Computed values

| Compound | Symmetry | Case | Method | Result |
|---|---|---|---|---|
| 1T-SnSe2 | P-3m1 | sheet, 3 layers | PBE+D3(BJ) | nearest-neighbor distance averaged over all atoms 2.726 Å; thickness t measured between outermost atomic centres 15.24 Å; average spacing between adjacent layers 6.024 Å |
| hafnium titanium carbide Hf₂TiC₃ | I4/mmm | (001) surface plane, film 13.5 angstroms in thickness | DFT (r2SCAN) | nearest-neighbor distance averaged over all atoms 2.191 Å; film thickness measured between the outermost atomic centers 11.23 Å; closest atom–atom distance 2.153 Å |
| calcium cobalt phosphide CaCo₂P₂ | I4/mmm | (100) surface plane, film 5.7 angstroms in thickness | DFT (PBEsol) | nearest-neighbor distance averaged over all atoms 2.280 Å; film thickness measured between the outermost atomic centers 4.407 Å; closest atom–atom distance 2.076 Å |
| (112̄0)-oriented C1 Ge3 surface | R3m | film 5.5 angstroms in thickness | DFT (PBE) | nearest-neighbor distance averaged over all atoms 2.105 Å; film thickness measured between the outermost atomic centers 4.842 Å; closest atom–atom distance 1.905 Å |